DFT results

crystal, case, theory, remark, enthalpy of mixing from the two-dimensional end members WS₂ and MoS₂ of the same structure type [meV/atom]
Mo3WS8, sheet, optB86b-vdW, doubtful: it includes the strain energy of another functional's geometry, -1.628